Relaxed structures from a DFT study of the reaction SiH3Cl* → SiH3* + Cl* on Si-terminated tetragonal WSi2(112) precovered with 16.9 F per nm²

They can include metastable forms and reference structures, such as a clean host or a free molecule. Learned potentials proposed many of the starting structures, and made any amorphous part.

A slab (F21Si60W24), relaxed in rev-vdW-DF2 with the first 48 atoms held:
105
Lattice="12.8777 0 0 -3.2607 9.6582 0 0 0 25" pbc="T T F"
Si 3.079 3.092 6
Si 9.518 3.092 6
Si -0.154 6.311 6
Si 6.285 6.311 6
Si 3.051 9.531 6
Si 9.49 9.531 6
Si 5.51 2.3 6.67
Si 11.949 2.3 6.67
Si 2.276 5.519 6.67
Si 8.715 5.519 6.67
Si -0.957 8.739 6.67
Si 5.482 8.739 6.67
W 1.479 1.485 7.322
W 7.918 1.485 7.322
W 4.685 4.705 7.322
W 11.124 4.705 7.322
W 1.451 7.924 7.322
W 7.89 7.924 7.322
Si 3.887 0.671 7.973
Si 10.326 0.671 7.973
Si 0.654 3.89 7.973
Si 7.093 3.89 7.973
Si 3.86 7.109 7.973
Si 10.299 7.109 7.973
Si 3.085 3.098 8.643
Si 9.524 3.098 8.643
Si -0.148 6.317 8.643
Si 6.29 6.317 8.643
Si 3.057 9.537 8.643
Si 9.496 9.537 8.643
W 5.493 2.283 9.294
W 11.932 2.283 9.294
W 2.26 5.503 9.294
W 8.699 5.503 9.294
W -0.973 8.722 9.294
W 5.465 8.722 9.294
Si 1.462 1.468 9.946
Si 7.901 1.468 9.946
Si 4.668 4.688 9.946
Si 11.107 4.688 9.946
Si 1.435 7.907 9.946
Si 7.874 7.907 9.946
Si 3.893 0.676 10.616
Si 10.332 0.676 10.616
Si 0.66 3.896 10.616
Si 7.099 3.896 10.616
Si 3.866 7.115 10.616
Si 10.304 7.115 10.616
W 9.503 3.072 11.24
W 6.279 6.274 11.199
W 3.026 9.52 11.228
W 3.073 3.086 11.297
W -0.169 6.328 11.255
W 9.472 9.51 11.256
Si 5.472 2.23 12.039
Si 11.879 2.23 12.045
Si 8.74 5.449 11.972
Si 2.171 5.588 11.96
Si -1.02 8.699 12.033
Si 5.375 8.689 12.04
Si 1.447 1.472 12.473
Si 7.907 1.458 12.482
Si 4.787 4.675 12.511
Si 11.112 4.693 12.482
Si 7.837 7.855 12.549
Si 1.426 8.022 12.461
W 0.65 3.931 13.133
W 7.18 3.895 13.184
W 10.347 7.123 13.243
W 10.318 0.654 13.259
W 3.845 0.755 13.282
W 3.929 7.006 13.268
Si 6.391 6.281 13.696
Si 3.039 4.79 14.206
Si -0.589 5.72 14.294
Si 8.926 2.392 14.407
Si 2.269 2.546 14.411
Si 8.902 8.864 14.385
F 6.867 0.439 14.941
Si 4.589 2.605 14.882
F 2.574 7.853 14.852
F -0.442 3.058 15.016
F 6.124 3.259 15.03
Si 2.129 9.475 15.013
Si 11.601 1.64 15.107
Si 8.445 4.866 15.077
F 9.358 6.232 15.108
F 6.072 9.172 15.137
F -0.639 9.618 15.114
F 9.89 3.888 15.236
Si -1.262 8.084 15.161
F 0.176 0.697 15.282
F 0.258 7.39 15.366
Si 5.252 7.751 15.463
F -0.985 5.368 15.838
F 8.467 2.033 15.912
F 8.42 8.426 15.865
F 1.884 2.378 15.971
F 6.255 6.849 16.344
F 4.449 2.451 16.475
F 1.697 9.438 16.54
F 11.144 1.661 16.623
F 7.912 4.793 16.561
F -1.83 8.043 16.64
F 4.276 8.216 16.642
